Computed values

According to PBEsol on HSE06 geometries, a defect pair of an oxygen monovacancy and a niobium-on-zirconium substitution (V(O)–Nb(Zr)) in monoclinic ZrO2 (charge 0, spin 1/2, on the O site with 4 Zr at a mean 2.21 Å, about C1 symmetry, nucleus: Zr with 7 O at 2.05 to 2.28 Å, 3.41 Å from the atom with the most spin) (remark: not checked against measurements) has a quadrupole coupling eQVzz/h of ⁹¹Zr of -23.0 MHz.

At the r²SCAN on HSE06 geometries level, a scandium-on-hafnium substitution (Sc(Hf)) in ZrHfO4 (space group #7) (polar orthorhombic phase, Hf and Zr in alternate (001) planes, charge 0, spin 1/2, about C1 symmetry, nucleus: Zr with 7 O at 2.02 to 2.27 Å, 2.27 Å from the atom with the most spin) (remark: a lower, rearranged state exists) shows a quadrupole coupling eQVzz/h of ⁹¹Zr of -32.6 MHz and a net spin on the atom (in its Voronoi cell) of -0.010 electrons.